DFT results

WC run on rock-salt HfC, Pd-on-Hf substitution, x_Pd = 25% finished: DOS within ~0.4 eV of EF = 0.511 states/eV per atom
r²SCAN run on Y4HfZrC6 [C2/m] finished: calculated density = 6.408 g/cm3, ⟨dNN⟩ = 2.426 angstrom, unit-cell edge length a = 18.29 angstrom, b-axis length = 3.478 angstrom, cell length c = 6.014 angstrom, cell angle beta (conventional cell) = 109.2 °
r²SCAN run on Ba5Se3STe [Cm] (remark: doubtful) finished: effective mass of electrons = 0.42 m₀
r²SCAN run on CaPd4P2 [P42/mnm], La-on-Ca substitution, x_La = 12.5% finished: DOS within ~0.4 eV of EF = 0.508 states/eV per atom
HSE run on PdCo2NiGe2 [P3m1], (11-20) surface plane, 6.0 Å thick finished: net magnetic moment μ = 0.58 Bohr magnetons per atom
r²SCAN run on SrAgAlGa5 [P4mm] finished: calculated density = 5.796 g/cm3, ⟨dNN⟩ = 2.708 angstrom, unit-cell edge length a = 4.556 angstrom, cell length c = 7.881 angstrom, avg. distance from Al to its 5 NNs = 2.607 angstrom, avg. distance from Ga to its 5 NNs = 2.649 angstrom
r2SCAN+rVV10 run on ZrFeCo2 [C2/m], neutral Co-on-Fe antisite defect (site 1 of 2), 36-atom supercell, elemental reference states (remark: doubtful: it includes the strain energy of another functional's geometry) finished: formation enthalpy = 0.15 eV
r2SCAN+SOC run on Ba2HfSe4 [P21/m], neutral Se vacancy (site 1 of 3), 28-atom supercell, elemental reference states (remark: doubtful: it includes the strain energy of another functional's geometry) finished: formation enthalpy = 4.83 eV
HSE run on CsRbIn2As2O [Cm] (remark: doubtful: it includes the strain energy of another functional's geometry) finished: ΔE_mix vs. C2/m Cs2In2As2O and C2/m Rb2In2As2O = 1.991 meV/atom
OFR2 run on NbPtS4 [P-3m1], Cl substituting for S (next to 3 Nb), 1 in 16 finished: DOS within ~0.4 eV of EF = 0.327 states/eV per atom
WC run on Cs2PdS2 [Immm], P-on-S substitution, 1-in-14 replacement finished: total magnetic moment per cell = 1 μ_B, maximum atom-resolved spin moment = 0.536 μ_B
GGA-PBEsol run on Sr2NiGe2 [C2/m], (0 1 0) surface plane, 6.4 Å thick finished: WF = 3.29 eV
r2SCAN+D3(BJ) run on HgSe [Pnma], sheet, 3 layers finished: ionization potential (IP) = 5.28 eV [expt.: HgSe (F-43m): ionisation energy = 5.8 eV (photoelectric threshold)]
r²SCAN run on Au2SnSb2 [R-3m] finished: DOS within ~0.4 eV of EF = 0.466 states/eV per atom
MEAM (force field) run on V2Pt [I4/mmm], (1 0 1) surface plane, 12.9 Å thick finished: surface formation energy = 2.56 J m-2
r²SCAN run on 2H-SiC [P63mc], Sn substituting for Si, 1 in 24 finished: E_onset (α = 10 μm⁻¹) = 5.205 eV, optical reflectance for 589 nm light = 20.71 %, real part of the complex refractive index at 589 nm = 2.670, k at 589 nm = 0.000, real part of the complex refractive index at 193 nm = 4.283, k at 193 nm = 1.528
r²SCAN run on Nb3Co [Pm-3n] finished: calculated density = 8.687 g/cm3, ⟨dNN⟩ = 2.601 angstrom, unit-cell edge length a = 5.054 angstrom, avg. distance from Co to its 12 NNs = 2.825 angstrom
BEEF-vdW run on RhPt3Pd3 [R-3], (10-11) surface plane, 11.4 Å thick finished: WF = 5.55 eV
HSEsol run on MgTe [R-3m], atomically thin sheet, 2-layer-thick film finished: ionization potential (IP) = 6.31 eV
PBEsol+DMFT run on Ir5Co9 [P3m1] finished: largest screened d-shell local moment in the paramagnetic phase = 0.869 μ_B, max. d-shell μ_inst = 1.652 μ_B
optB88-vdW run on Ca3IrIn3Ge2 [P-62m], (10-10) surface plane, 19.0 Å thick (remark: doubtful: it includes the strain energy of another functional's geometry) finished: surface formation energy = 1.02 J m-2
MS-B86bl run on Ag2SnSTe2 [Cmc21] finished: optical transition energy (median) = 2.381 eV
SevenNet-l3i5 (machine-learned potential) run on BaMnWO6 [P312] finished: bulk modulus K = 86 GPa
GGA-PBEsol run on Ag2HgGeSe3Te [Cm], Cu-on-Ag substitution, 1-in-8 replacement finished: ΔE_sub = -0.16 eV
r²SCAN run on In5AsSb4 [I-4], (100) surface, 15.2 Å film finished: electron affinity (EA) = 3.64 eV
GGA-PBEsol run on Ca2Ag3AuSi2S8 [P2] finished: E_f = -0.81 eV per atom
HSE run on RaSr3S4 [Cmmm], neutral Sr vacancy (site 1 of 2), 32-atom cell, from the pure elements (remark: doubtful: it includes the strain energy of another functional's geometry) finished: formation enthalpy = 8.46 eV
B1WC run on stannite-type Cu2ZnSiTe4 finished: computed widest gap in the density of states around EF = 1.101 eV, computed energy of the lowest unoccupied state relative to the highest occupied state = 1.101 eV [expt.: band gap = 1.47 eV (tetragonal)]
GGA-PBEsol run on WP2 [Cmc21], Cr-on-W substitution, 1-in-12 replacement finished: DOS within ~0.4 eV of EF = 0.199 states/eV per atom
r²SCAN run on L10 PdCd, neutral Pd vacancy, Pd-rich case, periodic cell with 32 atoms finished: formation enthalpy = 1.20 eV
r²SCAN run on PdNi5Se8 [I-4m2], neutral Pd-on-Ni antisite (6-fold site), 28-atom cell finished: DOS within ~0.4 eV of EF = 0.564 states/eV per atom
r²SCAN run on LiLa2ReO6 [P21/c], (0 1 0) surface plane, 11.3 Å thick finished: surface formation energy = 1.16 J m-2